First-principles data

substitutional Mo on the Al site at the Al3Sc(111)/Ru(0001) coincidence interface, most favourable solute site, one atom per 0.87 nm² of interface, 3:13 surface-cell matching, twisted by 16.1°, Ru lattice strained 2.7% and 2.7%
functional: r2SCAN
remark: an idealized interface, with no sites tried inside the Ru
closest Mo-Al separation at the solute atom: 2.77 Å
closest Mo-Sc separation at the solute atom: 2.83 Å
Bader charge of the Mo solute: -1.26 e
Mo solute Voronoi volume: 16.3 Å3